DFT results

1. Hg5SSe2Te2 (#160): r²SCAN (remark: without LO-TO splitting) highest Γ-point phonon frequency 243 cm-1